First-principles data

r²SCAN gives a substitutional molybdenum atom (MoSi) in silicon (remark: may be far off, from a poor partition) a Bader charge of the Mo atom (defect charge 0) of 0.27 e and a Bader charge of the Mo atom (defect charge -1) of 0.15 e.
r²SCAN+rVV10 predicts that Mo on Al's site in In3AlAs4 (P-43m) (an ordered alloy) has a Bader charge of the Mo atom (defect charge +1) of 0.97 e.
r²SCAN+rVV10 predicts that substitutional molybdenum on the germanium site (MoGe) in cristobalite-like germanium diselenide (I-42d) (remark: this charge state isn't settled) has a Bader charge of the Mo atom (defect charge 0) of 1.22 e and a Bader charge of the Mo atom (defect charge -2) of 1.22 e.
r²SCAN predicts that interstitial molybdenum (Mo_{i}) in α-aluminum fluoride (R-3c) has a Bader charge of the Mo atom (defect charge +4) of 2.59 e, a Bader charge of the Mo atom (defect charge +3) of 2.14 e, a Bader charge of the Mo atom (defect charge +2) of 1.48 e, a Bader charge of the Mo atom (defect charge +1) of 0.87 e, a Bader charge of the Mo atom (defect charge 0) of 0.29 e and a Bader charge of the Mo atom (defect charge -1) of -0.34 e.
r²SCAN predicts that substitutional molybdenum on the magnesium site (MoMg) in rutile magnesium fluoride has a Bader charge of the Mo atom (defect charge +3) of 2.97 e, a Bader charge of the Mo atom (defect charge +2) of 2.61 e, a Bader charge of the Mo atom (defect charge +1) of 2.14 e, a Bader charge of the Mo atom (defect charge 0) of 1.53 e and a Bader charge of the Mo atom (defect charge -2) of 0.25 e.
r²SCAN predicts that interstitial molybdenum (Mo_{i}) in corundum (alumina) (remark: may be far off, from a poor partition) has a Bader charge of the Mo atom (defect charge +6) of 2.85 e, a Bader charge of the Mo atom (defect charge +2) of 1.10 e, a Bader charge of the Mo atom (defect charge +1) of 0.52 e, a Bader charge of the Mo atom (defect charge 0) of -0.05 e and a Bader charge of the Mo atom (defect charge -4) of -2.28 e.
r²SCAN predicts that substitutional molybdenum on the scandium site (MoSc) in scandium aluminum nitride (ScAl7N8) (Cm) (alloy with an ordered atomic arrangement) (remark: this charge state isn't settled) has a Bader charge of the Mo atom (defect charge 0) of 1.47 e.
r²SCAN+rVV10 gives interstitial molybdenum (Mo_{i}) in greenockite (cadmium sulfide) a Bader charge of the Mo atom (defect charge +3) of 1.41 e, a Bader charge of the Mo atom (defect charge +1) of 0.74 e and a Bader charge of the Mo atom (defect charge 0) of 0.88 e.
r²SCAN predicts that substitutional molybdenum on the boron site (MoB) in cubic boron arsenide has a Bader charge of the Mo atom (defect charge +1) of 0.76 e, a Bader charge of the Mo atom (defect charge 0) of 0.59 e and a Bader charge of the Mo atom (defect charge -1) of 0.44 e.
r²SCAN+rVV10 gives the added Mo atom (originally bonded to 4 Mo) carrying 1 acac on Mo(110) with one atom added on the surface (lateral cell area of 1.75 nm²) (remark: a state may be metastable) a Bader charge of the Mo atom of 0.58 e, a total Bader charge of the ligands of -1.67 e, an outward displacement of the Mo atom of 0.03 Å, a length of the Mo atom's shortest bond to the surface of 2.43 Å and a number of the Mo atom's remaining bonds to the surface of 4.
r²SCAN gives interstitial molybdenum (Mo_{i}) in rhombohedral yttrium oxyfluoride (R-3m) (remark: this charge state isn't settled) a Bader charge of the Mo atom (defect charge +6) of 2.80 e, a Bader charge of the Mo atom (defect charge +5) of 2.47 e, a Bader charge of the Mo atom (defect charge +4) of 2.15 e, a Bader charge of the Mo atom (defect charge +3) of 1.78 e, a Bader charge of the Mo atom (defect charge +2) of 1.40 e and a Bader charge of the Mo atom (defect charge +1) of 1.01 e.
r²SCAN gives interstitial molybdenum (Mo_{i}) in aluminum nitride a Bader charge of the Mo atom (defect charge +3) of 1.29 e, a Bader charge of the Mo atom (defect charge +2) of 0.77 e, a Bader charge of the Mo atom (defect charge +1) of 0.21 e and a Bader charge of the Mo atom (defect charge 0) of -0.36 e.